Crystal & Symmetry & System & Theory & Distance from Sn to N (the 4 nearest N) [Å] \\
\hline
wurtzite InN & P6₃mc, hexagonal & substitutional Sn impurity at the In site (SnIn), charge state +1 & PBEsol & 2.09 \\